DFT results

With r2SCAN+rVV10, we obtain for an O atom (bonded to C, and to Hf of the surface) of intact adsorbed HCOOH on bare monoclinic HfO2(001) (coverage 0.95 per nm²) (remark: the surface is metastable, as it has a lower form; at best metastable, as a reacted form is lower; a bond of the surface opens) a bond length O-C of 1.34 Å, a bond length O-Hf (to the surface) of 1.99 Å and a height above the adsorbate-free surface's top heavy atom of 0.5 Å.
With r2SCAN+rVV10, we obtain for an O atom (in C4H10AlO; bonded to C and Al, and to W of the surface) of the adsorbed product of the step AlMe2(OiPr) → AlMe(OiPr)* + Me* on pristine W(110) (coverage 0.88 per nm²) (remark: the product may have lower forms) a bond length O-C of 1.44 Å, a bond length O-Al of 1.82 Å, a bond length O-W (to the surface) of 2.11 Å and a height above the adsorbate-free surface's top heavy atom of 2.2 Å.
Calculations on an O atom (in C4H13HfO4; bonded to C and Hf; one of 3 alike) of reacted Hf(OMe)4 (turned into C4H13HfO4 (with H from the slab, on O)) on a-SiO2 terminated by OSi(CH3)3 (2.1 nm⁻²) and OH (2.1 nm⁻²) (coverage 0.69 per nm²) with r2SCAN+rVV10 (remark: one small patch, and a learned potential made the glass; the surface is metastable, as it has a lower form; other products may be lower) yield a bond length O-C of 1.40 Å, a bond length O-Hf of 1.93 Å and a height above the adsorbate-free surface's top heavy atom of -1.6 Å.
With r2SCAN+rVV10, we obtain for an O atom (in C2H3O; bonded to C, and to Pt of the surface) of reacted acetic acid (split into C2H3O (on O and Pt) and OH (on Pt)) on Pt(111), with a quarter layer of O in fcc hollows (2×2) (coverage 0.94 per nm²) (remark: other products may be lower) a bond length O-C of 1.27 Å, a bond length O-Pt (to the surface) of 2.07 Å and a height above the adsorbate-free surface's top heavy atom of 0.9 Å.
Calculations on an O atom (in C5HF6O2; bonded to C, and to 2 Zn of the surface) of reacted hexafluoroacetylacetone (enol) (split into C5HF6O2 (on Zn) and H (on O)) on fluorinated wurtzite ZnO(10-10), with 11.9 F per nm² (coverage 0.75 per nm²) with r2SCAN+rVV10 (remark: the surface is metastable, as it has a lower form; other products may be lower) yield a bond length O-C of 1.27 Å, a shortest bond length O-Zn (to the surface) of 2.10 Å, a longest bond length O-Zn (to the surface) of 2.19 Å and a height above the adsorbate-free surface's top heavy atom of -0.6 Å.